Calculated properties

polar orthorhombic (Pca21) HfO2 with Ti on 6.25% of the cation sites, clamped to the polar phase's (111) plane at -1% biaxial strain, in its own lowest orientation, one quasi-random Hf30Ti2O64 cell | DFT-PBEsol (remark: not checked against measurements) | shortest edge of the pseudocubic cell: 4.978 Å | middle edge of the pseudocubic cell: 5.009 Å | longest edge of the pseudocubic cell: 5.196 Å
antipolar orthorhombic Pbca ZrO₂ with a magnesium cation fraction of 3.12% and a compensating oxygen-vacancy concentration of 1.56% of O sites, lattice-matched to the polar phase's (111) plane under -2% biaxial strain, own minimum-energy orientation, cation disorder from a single Zr₃₁MgO₆₃ SQS | DFT-PBEsol (remark: not checked against measurements) | shortest edge of the pseudocubic cell: 4.996 Å | middle edge of the pseudocubic cell: 5.050 Å | longest edge of the pseudocubic cell: 5.207 Å
orthorhombic Pbca (antipolar) ZrO₂ doped with Si at a 3.12% cation-site fraction and made O-deficient by uncompensated vacancies on 3.12% of O sites, relaxed lattice parameters and positions (zero stress), one Zr₃₁SiO₆₂ SQS, no configurational averaging | DFT-r2SCAN (remark: not checked against measurements) | shortest edge of the pseudocubic cell: 5.031 Å | middle edge of the pseudocubic cell: 5.106 Å | longest edge of the pseudocubic cell: 5.274 Å
antipolar orthorhombic ZrO₂ (Pbca) with 3.12 cat.% Gd, 3.12 cat.% Ga and charge-compensating oxygen vacancies (1.56% of O sites), relaxed lattice parameters and positions (zero stress), one Zr₃₀GdGaO₆₃ SQS, no configurational averaging | DFT-r2SCAN (remark: not checked against measurements) | shortest edge of the pseudocubic cell: 5.056 Å | middle edge of the pseudocubic cell: 5.113 Å | longest edge of the pseudocubic cell: 5.267 Å
Gd-doped monoclinic HfO₂ (P21/c) with Gd on 6.25% of cation sites and charge-compensating vacancies on 1.56% of O sites, lattice-matched to the polar phase's (111) plane under 0% biaxial strain, own minimum-energy orientation, cation disorder from a single Hf₃₀Gd₂O₆₃ SQS | DFT-r2SCAN (remark: not checked against measurements; the monoclinic phase is strongly distorted) | shortest edge of the pseudocubic cell: 5.091 Å | middle edge of the pseudocubic cell: 5.195 Å | longest edge of the pseudocubic cell: 5.407 Å
Sb-doped tetragonal (P42/nmc) HfO₂ with Sb on 18.8% of cation sites and compensating vacancies on 4.69% of O sites, relaxed lattice parameters and positions (zero stress), one Hf₂₆Sb₆O₆₁ SQS, no configurational averaging | DFT-r2SCAN (remark: not checked against measurements; the tetragonal cell is distorted, and is tetragonal only on average) | shortest edge of the pseudocubic cell: 5.128 Å | middle edge of the pseudocubic cell: 5.133 Å | longest edge of the pseudocubic cell: 5.232 Å
P21/c monoclinic ZrO₂ with cation-site Sc (6.25%) and anion-site F (3.12%), relaxed lattice parameters and positions (zero stress), one Zr₃₀Sc₂O₆₂F₂ SQS, no configurational averaging | DFT-HSE06 (remark: not checked against measurements) | shortest edge of the pseudocubic cell: 5.153 Å | middle edge of the pseudocubic cell: 5.189 Å | longest edge of the pseudocubic cell: 5.324 Å
monoclinic (P21/c) HfO₂ where Gd and Si occupy 6.25% and 3.12% of the cation sites and compensating vacancies occupy 1.56% of the O sites, relaxed lattice parameters and positions (zero stress), one Hf₂₉Gd₂SiO₆₃ SQS, no configurational averaging | DFT-HSE06 (remark: not checked against measurements) | shortest edge of the pseudocubic cell: 5.156 Å | middle edge of the pseudocubic cell: 5.178 Å | longest edge of the pseudocubic cell: 5.341 Å